Computed values

| Formula | Case | Functional | Remark | Result |
|---|---|---|---|---|
| antipolar Pbca HfO<sub>2</sub> (100) slab in vacuum (6 cation layers) | Miller indices referred to a 10.0 × 5.2 × 5.0 Å cell, 2 NH<sub>3</sub> adsorbed per 26 Å² surface cell on each side | r²SCAN on r²SCAN+rVV10 geometries | not checked against measurements; sensitive to the arrangement of H | absolute value of the vacuum-level discontinuity across the film 0.00 eV |
| a free-standing (100) film of 6 cation layers cut from polar orthorhombic (Pca21) ZrO2 | polar axis c, with 2 HF taken up on each face per 26 Å² cell | HSE06 on r²SCAN+rVV10 geometries | not checked against measurements; sensitive to the arrangement of H | absolute value of the vacuum-level discontinuity across the film 0.00 eV; ΔIP vs. bare film (bulk VBM reference, mean of both surfaces) -0.12 eV |
| freestanding Hf<sub>0.5</sub>Zr<sub>0.5</sub>O<sub>2</sub> membrane with (111) faces and 5 cation layers, derived from the centrosymmetric Pbcn polymorph | 2 H<sub>2</sub>O adsorbed on each side of the slab per 48 Å² cell, Hf and Zr on alternating planes, indexed to a 4.9 × 5.7 × 5.2 Å bulk cell | r²SCAN+rVV10 | not checked against measurements; sensitive to the arrangement of H | absolute value of the vacuum-level discontinuity across the film 0.17 eV; ΔIP vs. bare film (bulk VBM reference, mean of both surfaces) -0.01 eV |